{"formula": "trigonal Pd3Ni3GeSi2", "sg": "P31m, #157", "case": "Si-site Ga (Ga_{Si}), on 1 of 6 sublattice sites", "xc": "PET-OMat-S (machine-learned potential)", "substitutional energy [eV]": 0.3}
{"formula": "hexagonal ordered Ba0.5Sr0.5Au2 (11-20) surface", "sg": "P6/mmm, #191", "case": "slab thickness = 4.8 Å", "xc": "DFT-HSE06", "electronic density of states near the Fermi level (within about 0.2 eV) [states/eV per atom]": 0.231}
{"formula": "monoclinic Sr2SnI6", "sg": "C2/m, #12", "case": "freestanding sheet, 2 ML", "xc": "r2SCAN+D3(BJ)", "cleavage energy [J/m^2]": 0.2}
{"formula": "tetragonal MnFe4Ni5 (110) surface", "sg": "P4/m, #83", "case": "slab thickness = 3.9 Å", "xc": "DFT-PBEsol", "surface formation energy [J/m^2]": 2.9}
{"formula": "Mg8ScPt6", "sg": "R-3", "case": "neutral Mg vacancy (11-fold site), 30-atom cell", "xc": "DFT-HSE06", "electronic density of states near the Fermi level (within about 0.4 eV) [states/eV per atom]": 0.320}
{"formula": "tetragonal Na2PdH4", "sg": "I4/mmm, #139", "xc": "HISS", "theoretical smallest valence-to-conduction band gap at the same k-point [eV]": 3.999}
{"formula": "Sc7NiI12", "sg": "R-3", "case": "neutral Sc interstitial, 40-atom cell, from the pure elements", "xc": "DFT-r2SCAN", "formation enthalpy [eV]": 1.2}
{"formula": "Pd6AlIn", "sg": "Fm-3m", "xc": "SCAN+rVV10", "E_form [eV per atom]": -0.5}
{"formula": "monoclinic Ag4AlInGa2S8", "sg": "C2/m, #12", "xc": "DFT-PBEsol", "average volume per atom [Å3/atom]": 21}
{"formula": "rhombohedral Co3NiAs3S5", "sg": "R3, #146", "case": "Co-site Cu (Cu_{Co}), on 1 of 6 sublattice sites", "xc": "DFT-PBEsol", "electronic density of states near the Fermi level (within about 0.4 eV) [states/eV per atom]": 0.479}
{"formula": "rhombohedral CoCu5Al", "sg": "R3m, #160", "xc": "DFT-PBEsol", "electronic density of states near the Fermi level (within about 0.2 eV) [states/eV per atom]": 0.524, "spin polarization near the Fermi level [%]": -37.35, "maximum spin magnetic moment on a single atom [μ_B]": 1.579}
{"formula": "tetragonal CdInGaGeN4", "sg": "I-4, #82", "xc": "DFT-HSE06", "m_h* (harmonic average over directions) [m_0]": 0.368, "formation energy referenced to the I-42m phases of CdIn2GeN4 and CdGa2GeN4 [meV atom⁻¹]": -5.663}
{"formula": "tetragonal BaCaGa (101) surface", "sg": "P4/nmm, #129", "case": "slab thickness = 4.3 Å", "xc": "DFT-PBEsol", "work function Φ [eV]": 2.4}
{"formula": "MnFeGe", "sg": "Pmmn", "case": "(010) surface, 5.7 Å film", "xc": "mBEEF", "work function Φ [eV]": 4.5}
{"formula": "cubic Ba2ZrTaO6", "sg": "Fm-3m, #225", "xc": "DFT-HSE06", "Poisson's ratio (Voigt–Reuss–Hill average)": 0.278, "isotropic aggregate V_P [km s⁻¹]": 6.345, "v_t (polycrystal) [km s⁻¹]": 3.521, "Debye temperature derived from elastic moduli [K]": 482.6}
{"formula": "tetragonal Sc3Pt2In (101) surface", "sg": "P4/mmm, #123", "case": "slab thickness = 12.6 Å", "xc": "SG4", "electronic density of states near the Fermi level (within about 0.2 eV) [states/eV per atom]": 0.647}
{"formula": "monoclinic LaRhGe (110) surface", "sg": "C2/m, #12", "case": "slab thickness = 8.2 Å", "xc": "DFT-HSE06", "remark": "doubtful: it includes the strain energy of another functional's geometry", "surface formation energy [J/m^2]": 1.4}
{"formula": "tetragonal Sc4RuZn", "sg": "P4/mmm, #123", "case": "neutral antisite Ru on the Sc sublattice (Ru_{Sc}) (4-fold site), 24-atom simulation cell", "xc": "DFT-PBEsol", "remark": "doubtful: the moment doesn't fit the electron count, so bands are partly filled on this k-mesh", "total magnetization of the cell [μ_B]": 2.485, "maximum spin magnetic moment on a single atom [μ_B]": 0.382}
{"formula": "Zr2Ge", "case": "(100) slab, approximately 8 Å thick, with Sn on the outermost Ge sites", "xc": "HSEsol", "electronic density of states near the Fermi level (within about 0.2 eV) [states/eV per atom]": 0.868}
{"formula": "orthorhombic La3Zn2Sn2", "sg": "Immm, #71", "case": "neutral O in an interstitial position (O_{i}), 35-atom supercell, referenced to the pure elements", "xc": "SevenNet-0 (machine-learned potential)", "formation enthalpy [eV]": -5.1}
{"formula": "orthorhombic Mo5RuPtAl", "sg": "Pmm2, #25", "case": "Pt-site Ni (Ni_{Pt}), on 1 of 4 sublattice sites", "xc": "WC", "remark": "doubtful: it includes the strain energy of another functional's geometry", "substitutional energy [eV]": 0.6}
{"formula": "tetragonal CoNbGe2 (100) surface", "sg": "P4/nmm, #129", "case": "slab thickness = 9.2 Å", "xc": "DFT-PBEsol", "work function Φ [eV]": 4.5}
{"formula": "tetragonal Nb2PdSi2", "sg": "P4/mbm, #127", "case": "Nb-site Hf (Hf_{Nb}), on 1 of 12 sublattice sites", "xc": "DFT-r2SCAN", "substitutional energy [eV]": -0.6}
{"formula": "tetragonal NpFe2Si2", "sg": "I4/mmm, #139", "xc": "DFT-PBEsol", "lattice constant a [Å]": 3.907, "c-axis length [Å]": 9.283, "theoretical density [g/cm^3]": 9.492, "average distance from each atom to its closest neighbor [Å]": 2.401, "separation of the closest pair of atoms [Å]": 2.247, "expt.": "a = 3.87 Å (ThCr2Si2 type)"}